Formula, System, Theory, Remark, Result
a-InGaO (In:Ga = 1:5), "O atom (of a hydroxyl; neighbours Ga at 1.95 Å (which has 4 O), Ga at 2.24 Å (5 O), In at 2.24 Å (6 O); H at 0.995 Å; 0.99 Å from the defect) at interstitial H (charge +1; as a hydroxyl; nearest metals Ga at 2.4 Å, Ga at 2.5 Å, Ga at 2.6 Å, In at 2.8 Å and Ga at 2.8 Å)", LAK with a full core hole on r²SCAN geometries, such values missed their lab check; a learned potential made the glass, "E_onset(with defect) − E_onset(without defect) for the same atom's O K-edge absorption 2.07 eV; O K-edge XANES centroid shift (same atom, with defect minus without) 1.26 eV"
amorphous InGaZnO_x (In/Ga/Zn molar ratio 2/1/1), O atom (of those within 4 Å) whose 1s level changes most at an O vacancy (charge +2), LAK with a full core hole on r²SCAN geometries, such values missed their lab check; a learned potential made the glass; some sites aren't minima in HSE06; some sites include a lasting rearrangement of the glass, "O K-edge XANES onset energy shift with respect to the same atom in the defect-free host, averaged over the 3 sites where the absorber is bonded to 2 In and 2 Zn -0.37 eV; O K-edge XANES onset energy shift with respect to the same atom in the defect-free host, averaged over the 3 sites where the absorber is bonded to 3 In and 1 Ga -0.17 eV; mean O K-edge threshold shift with respect to the defect-free structure at the same site, 6 sites bonded to 1 In, 1 Ga and 1 Zn -0.08 eV; shift in the centre of gravity of the O K-edge absorption with respect to the same atom in the absence of the defect, mean across 34 sites -0.10 eV; ΔE_centroid (O K-edge XAS, same atom with defect minus without, min over 34 sites) -0.49 eV; shift in the centre of gravity of the O K-edge absorption with respect to the same atom in the absence of the defect, maximum across 34 sites 0.56 eV"
amorphous InGaZnO_x (In/Ga/Zn molar ratio 1/4/1), O atom (of those within 4 Å) whose 1s level changes most at an O vacancy (charge 0), r²SCAN with a full core hole, such values missed their lab check; a learned potential made the glass; some sites may ionize in a larger cell; some sites include a lasting rearrangement of the glass, "mean O K-edge threshold shift with respect to the defect-free structure at the same site, 8 sites bonded to 3 Ga -0.16 eV; O K-edge XANES onset energy shift with respect to the same atom in the defect-free host, averaged over the 8 sites where the absorber is bonded to 1 In and 2 Ga -0.20 eV; mean O K-edge threshold shift with respect to the defect-free structure at the same site, 3 sites bonded to 1 In, 1 Ga and 1 Zn -0.26 eV; shift in the centre of gravity of the O K-edge absorption with respect to the same atom in the absence of the defect, mean across 32 sites -0.05 eV; ΔE_centroid (O K-edge XAS, same atom with defect minus without, min over 32 sites) -0.64 eV; shift in the centre of gravity of the O K-edge absorption with respect to the same atom in the absence of the defect, maximum across 32 sites 0.34 eV"
a-InGaZnO₄ at a low density of 5.24 g/cm³, "O atom (neighbours Ga at 1.75 Å (which has 3 O), Zn at 1.98 Å (5 O), Zn at 2.01 Å (4 O); 3.06 Å from the defect) at an O vacancy (charge +2; the missing O was bonded to 2 Ga and 1 Zn; nearest metals Ga at 2.3 Å, Ga at 2.8 Å, Zn at 3.4 Å and In at 4.0 Å)", r²SCAN with half a core hole, such values missed their lab check; a learned potential made the glass, "E_onset(with defect) − E_onset(without defect) for the same atom's O K-edge absorption -1.72 eV; O K-edge XANES centroid shift (same atom, with defect minus without) -0.56 eV"
a-GaZnO (Ga:Zn = 1:2), "O atom (of a hydroxyl; neighbours Ga at 1.92 Å (which has 4 O), Zn at 2.08 Å (4 O), Zn at 2.22 Å (5 O); H at 0.970 Å; 0.97 Å from the defect) at interstitial H (charge +1; as a hydroxyl; nearest metals Ga at 2.4 Å, Zn at 2.5 Å, Zn at 2.6 Å, Ga at 2.8 Å and Zn at 3.1 Å)", r²SCAN with a full core hole, such values missed their lab check; a learned potential made the glass, "E_onset(with defect) − E_onset(without defect) for the same atom's O K-edge absorption 1.83 eV; O K-edge XANES centroid shift (same atom, with defect minus without) 0.52 eV"
amorphous In-Ga-Zn oxide (In:Ga:Zn = 2:1:2), "O atom (neighbours Ga at 1.93 Å (which has 3 O), In at 2.06 Å (5 O), In at 2.08 Å (4 O); 2.99 Å from the defect) at an O vacancy (charge 0; the missing O was bonded to 1 In, 1 Ga and 1 Zn; nearest metals Ga at 1.7 Å, Zn at 1.8 Å, Zn at 2.6 Å, In at 2.9 Å and Ga at 3.7 Å)", LAK with a full core hole on r²SCAN geometries, such values missed their lab check; a learned potential made the glass, "E_onset(with defect) − E_onset(without defect) for the same atom's O K-edge absorption -0.91 eV; O K-edge XANES centroid shift (same atom, with defect minus without) 0.02 eV"
amorphous Ga-Zn oxide (Ga:Zn = 1:5), "O atom (of a hydroxyl; neighbours Zn at 1.98 Å (which has 4 O), Zn at 2.02 Å (4 O), Zn at 2.03 Å (4 O); H at 1.008 Å; 1.01 Å from the defect) at interstitial H (charge +1; as a hydroxyl; nearest metals Zn at 2.4 Å, Zn at 2.5 Å, Zn at 2.5 Å, Zn at 2.6 Å and Zn at 2.6 Å)", LAK with a full core hole on r²SCAN geometries, such values missed their lab check; a learned potential made the glass, "E_onset(with defect) − E_onset(without defect) for the same atom's O K-edge absorption 2.19 eV; O K-edge XANES centroid shift (same atom, with defect minus without) 1.03 eV"
amorphous Ga-Zn oxide (Ga:Zn = 2:1), "O atom (of a hydroxyl; neighbours Zn at 1.98 Å (which has 4 O), Ga at 2.03 Å (5 O); H at 0.968 Å; 0.97 Å from the defect) at interstitial H (charge +1; as a hydroxyl; nearest metals Zn at 2.3 Å, Ga at 2.4 Å, Zn at 2.8 Å, Ga at 3.0 Å and Ga at 3.1 Å)", r²SCAN with half a core hole, such values missed their lab check; a learned potential made the glass, "E_onset(with defect) − E_onset(without defect) for the same atom's O K-edge absorption 1.06 eV; O K-edge XANES centroid shift (same atom, with defect minus without) 0.70 eV"
amorphous InGaZnO_x (In/Ga/Zn molar ratio 1/3/6), "O atom (of a hydroxyl; neighbours Ga at 1.87 Å (which has 5 O), Zn at 2.05 Å (4 O); H at 1.022 Å; 1.02 Å from the defect) at interstitial H (charge +1; as a hydroxyl; nearest metals Ga at 2.4 Å, Ga at 2.5 Å, Zn at 2.6 Å, Zn at 2.7 Å and Ga at 2.9 Å)", r²SCAN with half a core hole, such values missed their lab check; a learned potential made the glass, "E_onset(with defect) − E_onset(without defect) for the same atom's O K-edge absorption 1.33 eV; O K-edge XANES centroid shift (same atom, with defect minus without) 1.12 eV"
a-GaZnO (Ga:Zn = 1:1), "O atom (neighbours Ga at 1.86 Å (which has 4 O), Ga at 1.89 Å (4 O), Zn at 1.96 Å (4 O); 3.16 Å from the defect) at an O vacancy (charge +2; the missing O was bonded to 2 Ga and 1 Zn; nearest metals Zn at 2.7 Å, Ga at 2.7 Å, Ga at 3.1 Å, Zn at 3.7 Å and Ga at 3.8 Å)", r²SCAN with a full core hole, such values missed their lab check; a learned potential made the glass, "E_onset(with defect) − E_onset(without defect) for the same atom's O K-edge absorption -0.27 eV; O K-edge XANES centroid shift (same atom, with defect minus without) -0.09 eV"
amorphous InGaZnO_x (In/Ga/Zn molar ratio 2/3/1), "O atom (of a hydroxyl; neighbours Ga at 1.88 Å (which has 4 O), In at 2.15 Å (6 O); H at 0.975 Å; 0.98 Å from the defect) at interstitial H (charge +1; as a hydroxyl; nearest metals Ga at 2.4 Å, Ga at 2.6 Å, In at 2.7 Å, Ga at 2.8 Å and Ga at 3.0 Å)", r²SCAN with a full core hole, such values missed their lab check; a learned potential made the glass, "E_onset(with defect) − E_onset(without defect) for the same atom's O K-edge absorption 1.93 eV; O K-edge XANES centroid shift (same atom, with defect minus without) 0.85 eV"
amorphous In-Ga oxide (In:Ga = 2:1), "O atom (neighbours In at 2.12 Å (which has 5 O), In at 2.13 Å (5 O), Ga at 2.20 Å (5 O), In at 2.38 Å (6 O); 2.22 Å from the defect) at an O vacancy (charge +2; the missing O was bonded to 4 In; nearest metals In at 2.2 Å, In at 2.3 Å, In at 2.3 Å, In at 2.5 Å and In at 3.6 Å)", r²SCAN with a full core hole, such values missed their lab check; a learned potential made the glass, "E_onset(with defect) − E_onset(without defect) for the same atom's O K-edge absorption 0.03 eV; O K-edge XANES centroid shift (same atom, with defect minus without) -0.95 eV"
a-InZnO (In:Zn = 2:1), O atom (of those within 4 Å) whose 1s level changes most at an O vacancy (charge +2), LAK with a full core hole on r²SCAN geometries, such values missed their lab check; a learned potential made the glass; some sites aren't minima in HSE06; some sites include a lasting rearrangement of the glass, "shift in the O K-edge absorption threshold from that of the same atom with no defect, average of 35 sites -0.26 eV; minimum signed shift among 35 sites of the O K-edge NEXAFS onset from that of the same atom in the defect-free cell -1.45 eV; O K-edge absorption onset shift relative to the same atom without the defect, maximum over 35 sites 0.43 eV; standard deviation (1σ) of the O K-edge absorption onset shift over 35 sites 0.38 eV; O K-edge XANES onset energy shift with respect to the same atom in the defect-free host, averaged over the 4 sites where the absorber is bonded to 2 In and 1 Zn -0.26 eV; O K-edge XANES onset energy shift with respect to the same atom in the defect-free host, averaged over the 3 sites where the absorber is bonded to 2 In and 2 Zn -0.22 eV"
amorphous Ga₂O₃, "O atom (neighbours Ga at 1.92 Å (which has 4 O), Ga at 2.00 Å (4 O), Ga at 2.01 Å (5 O), Ga at 2.34 Å (5 O); 2.07 Å from the defect) at an O vacancy (charge +2; the missing O was bonded to 3 Ga; nearest metals Ga at 1.7 Å, Ga at 2.1 Å, Ga at 2.8 Å, Ga at 3.1 Å and Ga at 3.6 Å)", LAK with a full core hole on r²SCAN geometries, such values missed their lab check; a learned potential made the glass; includes a lasting rearrangement of the glass, "E_onset(with defect) − E_onset(without defect) for the same atom's O K-edge absorption -0.42 eV; O K-edge XANES centroid shift (same atom, with defect minus without) -0.52 eV"
a-InZnO (In:Zn = 1:5), "O atom (neighbours Zn at 1.99 Å (which has 4 O), Zn at 2.02 Å (4 O), Zn at 2.02 Å (4 O), In at 2.21 Å (5 O); 2.44 Å from the defect) at an O vacancy (charge +2; the missing O was bonded to 2 In and 2 Zn; nearest metals Zn at 2.0 Å, In at 2.4 Å, Zn at 2.6 Å, In at 2.9 Å and Zn at 3.3 Å)", LAK with a full core hole on r²SCAN geometries, such values missed their lab check; a learned potential made the glass, "E_onset(with defect) − E_onset(without defect) for the same atom's O K-edge absorption -0.44 eV; O K-edge XANES centroid shift (same atom, with defect minus without) 0.09 eV"
amorphous InGaZnO_x (In/Ga/Zn molar ratio 3/2/1), "O atom (neighbours Ga at 1.80 Å (which has 4 O), Ga at 1.89 Å (3 O), Zn at 1.94 Å (4 O); 3.0 Å from the defect) at an O vacancy (charge 0; the missing O was bonded to 1 In, 1 Ga and 1 Zn; nearest metals Zn at 1.5 Å, Ga at 1.7 Å, In at 2.5 Å, In at 3.1 Å and Ga at 3.4 Å)", LAK with a full core hole on r²SCAN geometries, such values missed their lab check; a learned potential made the glass, "E_onset(with defect) − E_onset(without defect) for the same atom's O K-edge absorption -0.48 eV; O K-edge XANES centroid shift (same atom, with defect minus without) 0.08 eV"